Computed values

crystal & symmetry & system & method & remark & result & observed \\
\hline
NaSnN & P63mc & Sb substituting for Sn, 12.5% Sb & r²SCAN & - & lattice constant a 3.333 Å; mean distance from the doped site to its 3 nearest neighbours 2.154 Å; change in volume per atom 0.168 % & - \\
ScInGa2N4 & Pm & - & revPBE & - & calculated band gap 1.50 eV & - \\
HfTe2 & P-3m1 & Ti substituting for Hf, 1 in 9 & PBE+D3(BJ) & - & substitution energy 0.47 eV & - \\
Sn2SiGeO8 & C2 & - & PBE+D3(BJ) & - & volume 15.5 Å³/atom & - \\
ordered W0.25Mo0.75C & Pmm2 & neutral vacant molybdenum site (VMo) (site 1 of 2), 32-atom cell, from the pure elements & revPBE & doubtful: it includes the strain energy of another functional's geometry & formation energy 5.88 eV & - \\
zirconium disilicide & C2/c & hafnium on the zirconium site (HfZr), 1 in 10 & PET-OMat-S (machine-learned potential) & - & substitution energy 0.27 eV & - \\
TiSnSSe3 & Pm & sheet, 3 layers & LDA & - & work function 5.90 eV & - \\
Hf3ZrN4 & Pm-3m & - & SevenNet-0 (machine-learned potential) & - & shear modulus (Hill average) 97.06 GPa; Young's modulus (Hill average) 260.6 GPa; highest zone-centre vibration of the computed cell 382.7 cm⁻¹; energy of mixing from HfN and ZrN in the Fm-3m structure -1.279 meV/atom; Poisson's ratio (Hill average) 0.342; longitudinal speed of sound in a polycrystal 5.815 km/s & - \\
AlCu(11-20) slab & P-6m2 & 8.3 Å film & r²SCAN+D4 & doubtful: it includes the strain energy of another functional's geometry & surface energy 1.46 J/m2 & - \\
Zn4SnSiO8 & F-43m & - & r²SCAN+D3(BJ)-ATM & - & formation energy -1.89 eV/atom & - \\
ordered Si0.5Ge0.5O2 & C2221 & - & GGA-PBEsol & - & hole mass (harmonic mean over directions) 2.578 m_e; energy of mixing from SiO2 and GeO2 in the P41212 structure 13.57 meV/atom & - \\
beta-molybdenum diboride(11-20) slab & - & 4.5 Å film & MACE-MPA-0 (machine-learned potential) & - & surface energy 2.86 J/m2 & - \\
MgCdZnO3 & P3m1 & - & HSE & - & calculated widest gap near the Fermi level 1.950 eV; calculated gap between filled and empty levels 1.950 eV & - \\
Cu2Al3(10-10) slab & P-3m1 & 14.4 Å film & PBE+D3(BJ) & - & work function 4.60 eV & - \\
HfTi5N6 & P2/m & lead on the titanium site (PbTi) (site 3 of 3), 20% Pb & GGA-PBEsol & - & density of states within about 0.4 eV of the Fermi level 0.344 states/eV per atom & - \\
4H-elemental silver(0001) slab & - & 4.7 Å film & RPBE & doubtful: it includes the strain energy of another functional's geometry & surface energy 0.47 J/m2 & Ag (Fm-3m): mean surface energy 1.14 J/m² (crystal-vapour) \\